| formula | system | functional | remark | net number of Ir atoms deposited per unit area per cycle at 300 °C [atoms/nm²] |
|---|---|---|---|---|
| thermal Ir ALD on Ir(111) with (MeCp)Ir(CHD) as the precursor, O2 as the first co-reactant and NH3 as the second | doses: 10 Pa for 2 s then 100 Pa for 10 s then 100 Pa for 10 s, with 5 s purges, chd: 1,3-cyclohexadiene | a mean-field microkinetic model on rev-vdW-DF2 (worse than guessing on published processes) | this model missed its lab check; the model has no sink for the precursor's carbon, so any that stays limits growth; self-limited growth | 1.8 |